DFT results

compound	symmetry	case	functional	remark	result
edge-site SiH-H Si-H oxidation on a ten-atom H-terminated silicon cage (Si(100) cluster model) by H$_2$O$_2$ with HF, aqueous	-	3 further explicit waters, etchant at 1 mol/L, its parts already together, one-step oxidation	LC-ωPBE-D3(BJ)/SMD//B3LYP-D4	this method missed its lab check; the change with temperature is unreliable	log10 of the reaction rate per bond in 1/s from the Eyring equation at 80 °C with the preassociated etchant complex at 1 M -11.9
Zn/Si co-doped rocksalt Al$_{0.75}$Sc$_{0.25}$N with 4.17% Zn and 4.17% Si on the cation sites	-	stress-free, one quasi-random Al32Sc12Si2Zn2N48 cell	GGA-PBEsol	not checked against measurements	a 4.174 Å
amorphous 2:3:1 indium-gallium-zinc oxide	-	O atom (bonded to 2 In, 1 Ga and 1 Zn; 2.90 Å from the defect) at an O vacancy holding one H (charge +1; as H on metal; the missing O was bonded to 2 In and 2 Ga; nearest metals In at 2.1 Å, Ga at 2.2 Å, Ga at 2.4 Å, In at 2.5 Å and Zn at 2.9 Å)	r²SCAN	such values missed their lab check; a learned potential made the glass	¹⁷O NMR quadrupolar coupling parameter C_Q 5.81 MHz; quadrupolar asymmetry parameter η$_Q$ 0.47
monoclinic HfO2	P21/c	Se on O's site, threefold O site, neutral, Se relaxed off the site, 1e20 defects/cm³	HSE06 (partly with r2SCAN force constants) + T-matrix and Boltzmann transport	the same calculation in r2SCAN missed its lab check; the host's anharmonic force constants fit less well than usual	average phonon-defect scattering rate at 1.5 THz 4.0 ns⁻¹; average phonon-defect scattering rate at 2 THz 19 ns⁻¹; average phonon-defect scattering rate at 3 THz 82 ns⁻¹; average phonon-defect scattering rate at 4 THz 80 ns⁻¹; average phonon-defect scattering rate at 6 THz 130 ns⁻¹; average phonon-defect scattering rate at 8 THz 130 ns⁻¹
AsGaIn≡As• centre near the interface of Al$_2$O$_3$ on As-terminated In$_{0.5}$Ga$_{0.5}$As(001)	-	1.4 Å into the In0.5Ga0.5As from interface 2, the lower As-terminated (001) face of In0.5Ga0.5As against Al2O3, total charge -1, reaction: As-H → H in one of that atom's back bonds	r²SCAN	one path at one site in one model; an end point may not be fully relaxed; not checked against measurements	energy of the final state relative to the neutral passivated site alone and an electron at the conduction edge of In0.5Ga0.5As 1.2 eV
hydrogenated amorphous silicon, with 10% H (modelled as H12Si108)	-	reaction Si-Si + HCl → Si-Cl + H-Si of one molecule with one Si-Si bond, at one 2.33 Å bond picked for a low transition state, with the attacked Si bonded to 4 Si, and the leaving Si to 4 Si at angles of 89°, 111° and 134° to the bond	transition-state theory on r2SCAN+rVV10	not checked against measurements; a learned potential made the glass; other bonds change too; no tunnelling or back reaction	log10(A/s⁻¹) at 25 °C (ZPE term included in A) 13.4; log10 of the first-order rate constant in s⁻¹ at 400 °C for a molecule adjacent to the bond 8.2; log10(A/s⁻¹) at 400 °C (ZPE term included in A) 12.7; log10 of the first-order rate constant in s⁻¹ at 900 °C for a molecule adjacent to the bond 9.9; log10(A/s⁻¹) at 900 °C (ZPE term included in A) 12.5
InP	F-43m	Cd on In's site at the P core of the 90° Shockley partial, Burgers vector 1/6⟨112⟩, line along ⟨110⟩, glide plane (111), core structure: glide set, with the double-period reconstruction, one defect per 16.7 Å of line	dielectric-dependent r2SCAN hybrid on r2SCAN geometries	the same calculation in r2SCAN missed its lab check in Si; includes the potential of a charged line, which depends on the cell	defect–dislocation binding energy for q = -1, positive for attraction 0.61 eV
antipolar orthorhombic Pbca Hf$_{0.5}$Zr$_{0.5}$O$_2$ with a titanium cation fraction of 12.5%	-	clamped to the polar phase's (111) plane at -2% biaxial strain, in its own lowest orientation, one quasi-random Hf14Zr14Ti4O64 cell	r²SCAN	not checked against measurements	shortest pseudocubic lattice parameter 4.954 Å; middle pseudocubic lattice parameter 5.016 Å; pseudocubic long-axis length 5.193 Å